Simulation summary

MgSc2O4 in Fd-3m, ion: Mg, by: vacancy by the learned potential PET-MAD (on structures that it relaxed and DFT didn't) -> vacancy-mediated Mg migration barrier (MLIP) 0.54 eV, E_m(V_Mg) for 3D percolation (MLIP) 0.54 eV